[PBEsol] SrCuP [P6̄m2, hexagonal], Rb_{Sr}, substitution level 1/8: density of states N(E) averaged over approximately EF ± 0.4 eV = 0.210 states/eV per atom
[r2SCAN] ZrTiNb₂N₄ [P3m1, trigonal], (112̄0)-oriented surface, 7.5-Å-thick slab: WF = 3.78 eV
[HSEsol] HfS (hafnium monosulfide) [I4₁md, tetragonal], (110)-oriented surface, 11.9-Å-thick slab: E_vac − E_VBM = 2.96 eV
[HSE12s] WTaAs3 [C2/m], (100) surface, 16.6 Å film: density of states N(E) averaged over approximately EF ± 0.2 eV = 0.378 states/eV per atom
[HSE06] FeCo₃Ga₂ [P4/mmm, tetragonal], (110)-oriented surface, 6.0-Å-thick slab (remark: doubtful: it includes the strain energy of another functional's geometry): surface energy = 1.41 J/m2
[MS0] Co2Cu5 [Immm], (100) surface, 6.1 Å film (remark: doubtful: it includes the strain energy of another functional's geometry): surface energy = 1.86 J/m2
[HSE06] BaIr [P6₃/mmc, hexagonal] (remark: doubtful: it includes the strain energy of another functional's geometry): ΔHf = -0.23 eV/atom
[PBEsol] Sn₃Ge₄Te₇ [Cm, monoclinic], Pb_{Sn} (site 3 of 3), substitution level 1/12 (remark: doubtful: the cells may differ in a second way, such as a distortion that only some of them made, so their differences needn't come from the stated change): a-axis lattice constant = 7.504 Å, cell length b = 4.275 Å, unit-cell parameter c = 24.79 Å, volumetric strain based on volume per atom = -0.135 %